Simulation summary

wurtzite AlN (P63mc), Hf on Al's site next to Zr on Al's site, charge -1, spin 1/2, about Cs symmetry, nucleus: Al with 4 N at 1.80 to 1.92 Å, 3.22 Å from the atom with the most spin, mean of 2 alike
functional: PBEsol on HSE06 geometries
remark: the isotropic part lacks core polarization
a_iso(²⁷Al): 24.6 MHz
²⁷Al dipolar hyperfine coupling b (A_∥ = a_iso + 2b): 1.39 MHz

α-Al2O3 (R-3c), C_{O}-Mg_{Al} pair, charge 0, spin 1/2, about C1 symmetry, nucleus: Al with 5 O at 1.85 to 1.98 Å and 1 C at 2.05 Å, 2.05 Å from the atom with the most spin
functional: PBEsol on HSE06 geometries
remark: the isotropic part lacks core polarization
a_iso(²⁷Al): 50.9 MHz
²⁷Al dipolar hyperfine coupling b (A_∥ = a_iso + 2b): 6.96 MHz